HfZrV6Ge4 [Amm2] (-2.4% biaxial strain in the (001) plane) was studied in mBEEF (remark: doubtful: the average over energy may be far from the value at the Fermi level itself, and can even change the other way), where its electronic density of states near the Fermi level (within about 0.4 eV) equals 0.471 states/eV per atom. the Pd-Sn compound Pd$_{8}$Sn$_{3}$ [C2/m] (uniaxial [100] strain of +1.5%) was studied in r2SCAN+D3(BJ)-ATM (remark: doubtful: the average over energy may be far from the value at the Fermi level itself, and can even change the other way), where its electronic density of states near the Fermi level (within about 0.4 eV) equals 0.400 states/eV per atom. Within LDA, AsSb$_{3}$Te$_{3}$ [R$\bar{3}$m] (remark: doubtful) is found to have an electronic density of states near the Fermi level (within about 0.4 eV) of 0.190 states/eV per atom. LaFeSe$_{3}$ (lanthanum iron selenide) [Pnma] (ferromagnetic order) was studied in PBEsol, where its electronic density of states near the Fermi level (within about 0.4 eV) equals 0.823 states/eV per atom, its electron spin polarization in an energy window around E$_{F}$ equals -43.55 % and its largest on-site spin moment equals 2.385 Bohr magnetons. Within MS-PBEl, the Cr-Pt compound CrPt$_{5}$ [Pm] (uniaxial [010] strain of +2.4%) is found to have an electronic density of states near the Fermi level (within about 0.4 eV) of 1.058 states/eV per atom and a largest on-site spin moment of 2.890 Bohr magnetons. Within HSE06, the Y-Co-Sn compound Y$_{4}$Co$_{2}$Sn$_{5}$ [C2/m] (under biaxial strain of +1% in the (010) plane, other dimensions fixed) is found to have an electronic density of states near the Fermi level (within about 0.4 eV) of 0.434 states/eV per atom, an E$_{strained}$ − E$_{unstrained}$ of 2.744 meV/atom and a mean in-plane stress σ$_{∥}$ (positive = tensile) of 1.829 GPa. Within r2SCAN, Ta$_{3}$Nb$_{5}$N$_{8}$ (tantalum niobium nitride) [P$\bar{6}$m2] (P$\bar{6}$m2-ordered, unlike-pair fraction 19%) is found to have an electronic density of states near the Fermi level (within about 0.4 eV) of 0.095 states/eV per atom and a ΔE relative to the P3m1 configuration of -0.735 meV/atom. Within PBEsol, the Ru-Co-Pt-Al compound Ru$_{4}$CoPtAl$_{6}$ [P4/mmm] (biaxial ε$_{∥}$ = +1%, (001) plane) is found to have an electronic density of states near the Fermi level (within about 0.4 eV) of 0.627 states/eV per atom, an E$_{strained}$ − E$_{unstrained}$ of 2.688 meV/atom and a mean in-plane stress σ$_{∥}$ (positive = tensile) of 3.428 GPa. TaNbC$_{2}$ (tantalum niobium carbide) [C2/m] (R$\bar{3}$m-type ordering) was studied in r2SCAN, where its electronic density of states near the Fermi level (within about 0.4 eV) equals 0.320 states/eV per atom and its ΔE relative to the Cm configuration equals -0.135 meV/atom. Within PBEsol, Mn$_{4}$CuTe$_{8}$ (manganese copper telluride) [F$\bar{4}$3m] is found to have an electronic density of states near the Fermi level (within about 0.4 eV) of 0.711 states/eV per atom, an electron spin polarization in an energy window around E$_{F}$ of -18.50 %, a Hill shear modulus of 19.29 GPa, an aggregate Young's modulus Y (VRH) of 49.70 GPa, a stiffness matrix element C11 of 65.98 GPa and a stiffness matrix element C12 of 25.60 GPa. TiPtSe$_{4}$ (titanium platinum selenide) [P$\bar{3}$m1] (in the TiPtS$_{4}$ lattice) was studied in r2SCAN+D3(BJ), where its electronic density of states near the Fermi level (within about 0.4 eV) equals 0.261 states/eV per atom. Within optB86b-vdW, Sn$_{4}$GaS$_{8}$ (tin gallium sulfide) [F$\bar{4}$3m] is found to have an electronic density of states near the Fermi level (within about 0.4 eV) of 0.477 states/eV per atom.